With DFT-r2SCAN, we obtain for Mg₂AgAu₃ (P4/mmm, tetragonal) a bulk modulus of 102 GPa.